First-principles data

Crystal, Case, Functional, Remark, Initial-state Zn 1s binding-energy shift (relative to its element's mean in the defect-free film) [eV], Initial-state Zn 1s binding-energy shift (relative to the same atom without the defect) [eV]
amorphous InGaZnO4, "Zn atom (with a share of the trapped electrons; neighbours O at 1.99, 2.00 and 2.02 Å; nearest metal Ga at 2.44 Å; 1.86 Å from the defect) at an O vacancy holding one H (charge -1; as H on metal; the missing O was bonded to 3 In and 1 Ga; nearest metals Ga at 1.5 Å, Zn at 1.9 Å, Ga at 2.2 Å, Zn at 3.2 Å and Ga at 3.3 Å)", DFT (r2SCAN), "not checked against measurements; a learned potential made the glass; metals trap two of the electrons, and in HSE06 such forms are almost never as stable as charge +1; without the cell's charged background, about 0.2 eV higher per unit of positive charge; with the core hole its sign may differ", 0.41, 0.50
amorphous In-Zn oxide (In:Zn = 1:5), "Zn atom (bonded to 4 O; 3.71 Å from the defect) at an O vacancy (charge 0; the missing O was bonded to 4 Zn; nearest metals Zn at 1.7 Å, Zn at 1.9 Å, Zn at 2.1 Å, Zn at 2.8 Å and Zn at 2.9 Å)", DFT (r2SCAN), not checked against measurements; a learned potential made the glass; it may ionize in a larger cell; with the core hole its sign may differ, -0.43, -0.01
amorphous In-Ga-Zn-O (In:Ga:Zn = 3:1:2), "Zn atom (bonded to 5 O; 3.50 Å from the defect) at an O vacancy holding one H (charge -1; as H on metal; the missing O was bonded to 2 In and 1 Ga; nearest metals In at 2.0 Å, In at 2.3 Å, Ga at 2.4 Å, Ga at 3.0 Å and Zn at 3.5 Å)", DFT (r2SCAN), "not checked against measurements; a learned potential made the glass; metals trap two of the electrons, and in HSE06 such forms are almost never as stable as charge +1; without the cell's charged background, about 0.2 eV higher per unit of positive charge; with the core hole its sign may differ", -0.13, -0.02
amorphous In-Ga-Zn-O (In:Ga:Zn = 1:1:4), "Zn atom (bonded to 4 O; 3.97 Å from the defect) at an O vacancy holding one H (charge +1; as H on metal; the missing O was bonded to 1 Ga and 2 Zn; nearest metals Ga at 1.7 Å, Zn at 1.9 Å, Zn at 2.9 Å, Ga at 3.4 Å and Zn at 3.4 Å)", DFT (r2SCAN), "not checked against measurements; a learned potential made the glass; without the cell's charged background, about 0.2 eV higher per unit of positive charge; with the core hole its sign may differ", -0.20, -0.01
amorphous In-Ga-Zn oxide (In:Ga:Zn = 4:2:3), "Zn atom (bonded to 4 O; 3.76 Å from the defect) at interstitial H (charge +1; as a hydroxyl; nearest metals Ga at 2.4 Å, In at 2.7 Å, Ga at 2.8 Å, In at 2.8 Å and In at 2.8 Å)", DFT (r2SCAN), "not checked against measurements; a learned potential made the glass; without the cell's charged background, about 0.2 eV higher per unit of positive charge; with the core hole its sign may differ", 0.23, 0.04